Calculations on the amorphous HfSiO₄/Zr₃Rh interface with DFT (r2SCAN) (remark: a learned potential made the glass; this method failed a lab check: effective work function on HfO₂) yield an effective workfunction Φ_eff of 3.929 eV. Calculations on the amorphous Al₂O₃/Zn₃W interface with DFT (r2SCAN) (remark: a learned potential made the glass; this method failed a lab check: effective work function on HfO₂) yield an effective workfunction Φ_eff of 3.911 eV. Calculations on the amorphous Al₂O₃/crystalline Ta₃AlC₄ interface, with 7 interfacial O atoms per nm² with DFT (r2SCAN) (remark: a learned potential made the glass; this method failed its lab check) yield an effective workfunction Φ_eff of 4.270 eV. With DFT (r2SCAN), we obtain for the amorphous HfO₂/Al₃Ag interface (remark: a learned potential made the glass; this method failed a lab check: effective work function on HfO₂) an effective workfunction Φ_eff of 3.475 eV. With DFT (r2SCAN), we obtain for the amorphous ZrO₂/crystalline WN interface, with 7 interfacial O atoms per nm² (remark: a learned potential made the glass; this method failed its lab check) an effective workfunction Φ_eff of 5.094 eV. Calculations on the amorphous ZrO₂/crystalline Mo₃HfN₄ interface, with 2 interfacial O atoms per nm² with DFT (r2SCAN) (remark: a learned potential made the glass; this method failed its lab check) yield an effective workfunction Φ_eff of 4.237 eV. Calculations on the amorphous HfO₂/crystalline Ti₃WN₄ interface with DFT (r2SCAN) (remark: a learned potential made the glass; this method failed its lab check) yield an effective workfunction Φ_eff of 3.752 eV. With DFT (r2SCAN), we obtain for the amorphous HfSiO₄/Ba₃Ni interface (remark: a learned potential made the glass; this method failed a lab check: effective work function on HfO₂) an effective workfunction Φ_eff of 3.600 eV. Calculations on the amorphous ZrO₂/largely disordered BeW interface, with 2 interfacial O atoms per nm² with DFT (r2SCAN) (remark: a learned potential made the glass; this method failed its lab check) yield an effective workfunction Φ_eff of 4.083 eV. With DFT (r2SCAN), we obtain for the amorphous SiO₂/Sr₃Ni interface (remark: a learned potential made the glass) an effective workfunction Φ_eff of 2.850 eV and a vacuum WF of the gate electrode with the dielectric removed of 2.498 eV. Calculations on the amorphous Al₂O₃/crystalline W₃Zn interface, with 2 interfacial O atoms per nm² with DFT (r2SCAN) (remark: a learned potential made the glass; this method failed its lab check) yield an effective workfunction Φ_eff of 4.238 eV. With DFT (r2SCAN), we obtain for the amorphous ZrO₂/largely disordered Zr₃Cu interface, with 2 interfacial O atoms per nm² (remark: a learned potential made the glass; this method failed its lab check) an effective workfunction Φ_eff of 3.573 eV. Calculations on the amorphous HfO₂/crystalline AlCr interface, with 2 interfacial O atoms per nm² with DFT (r2SCAN) (remark: a learned potential made the glass; this method failed its lab check) yield an effective workfunction Φ_eff of 3.727 eV. Calculations on the amorphous HfO₂/Mg₃Nb interface with DFT (r2SCAN) (remark: a learned potential made the glass; this method failed a lab check: effective work function on HfO₂) yield an effective workfunction Φ_eff of 3.295 eV. Calculations on the amorphous ZrO₂/crystalline Hf₃ZrC₄ interface with DFT (r2SCAN) (remark: a learned potential made the glass; this method failed its lab check) yield an effective workfunction Φ_eff of 4.551 eV. With DFT (r2SCAN), we obtain for AlCu on amorphous Al2O3 (remark: a learned potential made the glass; this method failed a lab check: effective work function on HfO₂) an effective workfunction Φ_eff of 3.929 eV. With DFT (r2SCAN), we obtain for the amorphous HfO₂/crystalline Ni₃Ti interface, with 2 interfacial O atoms per nm² (remark: a learned potential made the glass; this method failed its lab check) an effective workfunction Φ_eff of 4.076 eV. With DFT (r2SCAN), we obtain for the amorphous Al₂O₃/largely disordered Hf₃Os interface, with 2 interfacial O atoms per nm² (remark: a learned potential made the glass; this method failed its lab check) an effective workfunction Φ_eff of 3.674 eV. With DFT (r2SCAN), we obtain for the amorphous ZrO₂/crystalline Zr₃Lu interface, with 4.5 interfacial O atoms per nm² (remark: a learned potential made the glass; this method failed its lab check) an effective workfunction Φ_eff of 3.386 eV. With DFT (r2SCAN), we obtain for the amorphous HfO₂/crystalline Ti₃AlN₄ interface (remark: a learned potential made the glass; this method failed its lab check) an effective workfunction Φ_eff of 3.671 eV. Calculations on Hf3Pd on amorphous ZrO2 with DFT (r2SCAN) (remark: a learned potential made the glass; this method failed a lab check: effective work function on HfO₂) yield an effective workfunction Φ_eff of 3.721 eV. With DFT (r2SCAN), we obtain for the amorphous HfO₂/largely disordered HfPb interface (remark: a learned potential made the glass; this method failed its lab check) an effective workfunction Φ_eff of 3.624 eV. With DFT (r2SCAN), we obtain for the amorphous ZrO₂/crystalline MoNbC₂ interface, with 2 interfacial O atoms per nm² (remark: a learned potential made the glass; this method failed its lab check) an effective workfunction Φ_eff of 3.832 eV. With DFT (r2SCAN), we obtain for the amorphous HfO₂/Ca₃Pb interface (remark: a learned potential made the glass; this method failed a lab check: effective work function on HfO₂) an effective workfunction Φ_eff of 3.182 eV. With DFT (r2SCAN), we obtain for the amorphous ZrO₂/crystalline Pt₃Nb interface, with 4.5 interfacial O atoms per nm² (remark: a learned potential made the glass; this method failed its lab check) an effective workfunction Φ_eff of 5.057 eV. With DFT (r2SCAN), we obtain for the amorphous HfO₂/crystalline HfAlN₂ interface, with 4.5 interfacial O atoms per nm² (remark: a learned potential made the glass; this method failed its lab check) an effective workfunction Φ_eff of 3.752 eV. With DFT (r2SCAN), we obtain for the amorphous Al₂O₃/crystalline Zr₃AlN₄ interface, with 7 interfacial O atoms per nm² (remark: a learned potential made the glass; this method failed its lab check) an effective workfunction Φ_eff of 4.424 eV. With DFT (r2SCAN), we obtain for the amorphous Al₂O₃/Rh₃Nb interface (remark: a learned potential made the glass; this method failed a lab check: effective work function on HfO₂) an effective workfunction Φ_eff of 4.562 eV. With DFT (r2SCAN), we obtain for the amorphous ZrO₂/BiTi interface (remark: a learned potential made the glass; this method failed a lab check: effective work function on HfO₂) an effective workfunction Φ_eff of 3.911 eV. Calculations on the amorphous ZrO₂/largely disordered AuTi interface, with 2 interfacial O atoms per nm² with DFT (r2SCAN) (remark: a learned potential made the glass; this method failed its lab check) yield an effective workfunction Φ_eff of 3.793 eV. Calculations on Cd3Al on amorphous HfO2 with DFT (r2SCAN) (remark: a learned potential made the glass; this method failed a lab check: effective work function on HfO₂) yield an effective workfunction Φ_eff of 3.614 eV. Calculations on the amorphous ZrO₂/crystalline HfW interface, with 2 interfacial O atoms per nm² with DFT (r2SCAN) (remark: a learned potential made the glass; this method failed its lab check) yield an effective workfunction Φ_eff of 3.792 eV.